formula	symmetry	case	functional	remark	ΔE_f [eV atom⁻¹]	experiment
HfSnS2	R-3m	-	PBEsol	-	-1.15	-
TaNb3B4	Cm	-	HSE06	-	-0.94	-
CuInSe2	P3m1	-	r2SCAN	-	-0.49	CuInSe2 (I-42d): formation enthalpy -200 kJ/mol, or -0.52 eV/atom
Rb2LuGaCl6	R-3	-	PBEsol	-	-1.89	-
AuMnS2	R-3m	-	PBEsol	-	-0.48	-
GaPS2Se2	C2	-	TM	-	-0.39	-
B3N2Sb	P3m1	-	BEEF-vdW	-	0.20	-
HgZnSn2P4	I-4	-	r2SCAN	-	-0.14	-
ZnHOF	R3m	initial symmetry R3m	SevenNet-0 (machine-learned potential)	-	-1.65	-
Zr2AgZn6	P6/mmm	-	HSE06	doubtful: it includes the strain energy of another functional's geometry	-0.19	-
HfPd2Te6	R-3	-	PBEsol	-	-0.39	-
stannite Cu2HgGeS4	I-42m	-	LDA	doubtful: it includes the strain energy of another functional's geometry	-0.39	-
CsScS2	P63/mmc	-	TM	-	-1.85	-
RhClI2	C2/m	-	LDA	doubtful: it includes the strain energy of another functional's geometry	-0.72	-
In3Al4P7	R3m	-	vdW-DF-C09	doubtful: it includes the strain energy of another functional's geometry	-0.39	-
Pd2AuZn3	P4/mmm	-	PET-OMAD-S (machine-learned potential)	-	-0.47	-
SrGa2O4	Pnma	-	PBEsol	-	-2.22	-
LiK2AlCl6	Fm-3m	-	r2SCAN	-	-2.04	-
KTiO3	C2/m	-	HSE06	-	-2.35	-
YPt2Ge2	I4/mmm	-	WC	-	-0.84	-
InAsSnS	R3m	-	HSE06	doubtful: it includes the strain energy of another functional's geometry	-0.22	-
CsMgTlF4	I4mm	-	PBEsol	-	-2.79	-
GaAl3As3Sb	Cm	-	WC	-	-0.35	-
TaVN2	Pmma	-	mBEEF	doubtful: it includes the strain energy of another functional's geometry	-0.96	-
Sc3LiAl2	P4/mmm	-	r2SCAN+rVV10	-	-0.30	-
CdSbO2I	P21/m	-	AM05	-	-1.15	-
MgHgS2	P-4m2	-	WC	-	-0.82	-
WTi2O6	C2	-	HSE06	doubtful	-2.53	-
Ba4CuAuO4Cl2	C2/m	-	r2SCAN	-	-2.33	-
MgPd2Ag	P4/mmm	-	PBEsol	-	-0.40	-
BaCuZn2	R-3m	-	LDA	-	-0.14	-
CuHf2Bi3	P-4m2	-	OFR2	-	-0.10	-